| compound | space group | system | method | remark | result |
|---|---|---|---|---|---|
| amorphous SiO2 film on amorphous InGaZnO4 | - | O atom (bonded to 2 Si at 1.62 Å with an angle of 123°; 4.8 Å from the defect's centre; 5.7 Å into the amorphous SiO2 from the interface) at an O vacancy (charge 0; 3.2 Å into the amorphous SiO2 from the interface) in a stack | HSE06 ΔSCF | atoms' shifts narrowly missed their lab check; one small model of the interface; includes this model's interface dipole | O 1s core-electron binding energy shift (ΔCEBE), zeroed at the interior average of the amorphous InGaZnO4 film without the defect 1.50 eV |
| bare β-Ga2O3(010) | - | reaction GaCl3* + PEt3(g) → GaCl3(PEt3)* at a top Ga atom (originally bonded to 3 O), 1.37 nm² cell | ωB97M-V//r2SCAN+rVV10 | not checked against measurements; a state may be metastable; the surface is metastable, as it has a lower form | reaction energy of the ligand's uptake -1.24 eV |
| OsSi | Pm-3m | free-standing 2.29 nm thick (110) film, 11 atomic layers, 300 K, current along [001] | RPBE on rescaled r2SCAN geometries | not checked against measurements | G_ball/W 17.3 G₀/nm; area-normalized ballistic conductance 0.581 ×10¹⁵ S/m²; ballistic conductance per unit area relative to bulk 1.27; conductivity relative to bulk at the same constant relaxation time 0.913 |
| tantalum disilicide | P6_222, #180 | Cr(i) defect | r2SCAN | - | Bader charge on Cr -0.59 e; magnetic moment on the Cr atom 0 μ_B; relaxation volume ΔV_rel 16.8 Å³; d_min(Cr-Si) 2.14 angstrom; d_min(Cr-Ta) 2.59 angstrom |
| tetragonal rutile stannic oxide | - | In(Sn) defect, charge +1, spin 1, about C2v symmetry, nucleus: Sn with 6 O at 2.01 to 2.18 Å, 2.18 Å from the atom with the most spin, mean of 2 alike | HSE06 | - | net unpaired spin inside the atomic Voronoi polyhedron -0.006 electrons; Ns↑ − Ns↓ in the atom's PAW sphere -0.003 electrons; Np↑ − Np↓ in the atom's PAW sphere -0.006 electrons; d-orbital spin population in the atom's PAW sphere -0.003 electrons; f-orbital spin population in the atom's PAW sphere 0.001 electrons |
| α-quartz GeO2 | P3121 | F on O's site next to Si on Ge's site, charge 0, spin 1/2, about C1 symmetry, nucleus: Si with 1 F at 1.60 Å and 3 O at 1.60 to 1.62 Å, part of the defect, 3.58 Å from the atom with the most spin | HSE06 | this charge is never the stable one; the isotropic part lacks core polarization | isotropic hyperfine interaction with the ²⁹Si nucleus -3.14 MHz; anisotropic HF interaction constant b for ²⁹Si (defined by A∥ = a + 2b) -0.43 MHz |
| unsupported (110) slab of rutile TiO2 (space group P42/mnm) containing 6 cation layers | - | (2×1) slab cell, clean, 2 Sc-for-Ti substitution and 1 V_O per 38 Å² surface unit cell, dopants in the surface cation plane | one-shot HSE06 on r2SCAN+rVV10 orbitals and geometries | not checked against measurements | solution energy (taking up bixbyite Sc2O3 and giving off rutile TiO2) 0.755 eV per Sc |
| protonolysis reaction SiH3N(CH3)2(g) + (CH3)2NNH2(g) → SiH3NHN(CH3)2(g) + HN(CH3)2(g) | - | - | ωB97M-V//ωB97X-D3(BJ) | - | Eckart tunneling correction factor for the highest transition state at 100 °C 3.8; Eckart tunneling correction factor for the highest transition state at 200 °C 2.2; Eckart tunneling correction factor for the highest transition state at 300 °C 1.7; Eckart tunneling correction factor for the highest transition state at 400 °C 1.4 |
| AlCl2* + CuCl* → AlCl3* + Cu* over Al/Cu-terminated η2-CuAl(001), axes labelled so that b < c < a | - | - | rev-vdW-DF2 | this method puts whole depositions too far uphill | reaction energy with each species adsorbed separately 0.07 eV |
| Si3H8(ad) → SiH3SiHSiH3(ad) + H(ad) on Ni/Si-terminated NiSi(111) precovered with CO at 8.6 × 10¹⁴ cm⁻² | - | A = 1.16 nm² | harmonic transition-state theory on optB88-vdW//rev-vdW-DF2 | the same calculation in rev-vdW-DF2 missed its lab check on clean surfaces' barriers; the barrier may be too high, as the path starts above the reactants' lowest state; the surface itself rearranges; the layer rearranges into a higher form than its reference, and a lower one may exist | log₁₀ of the reaction probability per gas-surface collision at 300 °C, without blocking by the layer -16.6 |
| titanium mononitride | Fm-3m, #225 | La in solid solution, chemical potentials bounded by the elemental phases or spontaneous vacancy formation, competing compounds not considered | PBEsol on r2SCAN geometries | the same calculation in r2SCAN missed its lab check | equilibrium activation energy Q for diffusion via Ti vacancies in the Ti-rich limit, measured from its lowest-energy site 5.90 eV; equilibrium activation energy for diffusion by the Ti vacancy mechanism, relative to its most stable site (N-rich limit) 3.37 eV |
| gas-phase ion-pair formation e⁻ + MoO(NMe2)2 → MoO(NMe2)⁻ + NMe2⁺ (rearranged) + e⁻ | - | - | B2GP-PLYP-D3(BJ)//ωB97X-D3(BJ) | not checked against measurements; spin-contaminated | 0 K thermochemical threshold energy 8.51 eV |
| amorphous SiO2 at a free-OH density of 1.4 nm⁻² | - | reaction Si(acac)4* + 4 H* (on O) → Si vacancy holding 4 H + Si(acac)4(g) at a top Si atom (originally bonded to 4 O), cell area 1.45 nm² | ωB97M-V//r2SCAN+rVV10 | not checked against measurements; a state may be metastable; another Si also takes a fifth neighbour, which the equation doesn't show; one patch of a glass that a learned potential made; the site is in a strained three-membered ring; the surface is metastable, as it has a lower form | energy change on desorption of the etch product 2.74 eV |
| aqueous oxidation of the Si-Si bond of SiF3-SiH2PH2 (a cluster model of phosphorus-doped silicon) by H2O2 | - | stepwise oxidation mechanism, 3 additional explicit waters, etchant concentration 1 mol/L | LC-ωPBE-D3(BJ)/SMD//B3LYP-D4 | this method missed its lab check; the change with temperature is unreliable | log₁₀(k_TST/s⁻¹) per bond (80 °C, [etchant] = 1 M) 0.2 |
| a-GaZnO (Ga:Zn = 1:2) | - | Ga atom (bonded to 5 O; 3.64 Å from the defect) at an O vacancy (charge 0; the missing O was bonded to 1 Ga and 2 Zn; nearest metals Ga at 1.5 Å, Zn at 1.5 Å, Zn at 2.1 Å, Ga at 3.2 Å and Zn at 3.4 Å) | HSE06 on r2SCAN geometries | such values missed their lab check; a learned potential made the glass; the sign means little, as η is near 1 | ⁷¹Ga QCC (C_Q) -9.5 MHz |
| a-InGaZnO (In:Ga:Zn = 5:1:3) | - | O atom (bonded to 4 In; 2.69 Å from the defect) at an O vacancy holding one H (charge +1; as H on metal; the missing O was bonded to 4 In; nearest metals In at 2.0 Å, In at 2.0 Å, In at 2.3 Å, In at 3.6 Å and In at 3.6 Å) | r2SCAN | such values missed their lab check; a learned potential made the glass | ¹⁷O C_Q -2.59 MHz; EFG asymmetry parameter η 0.57 |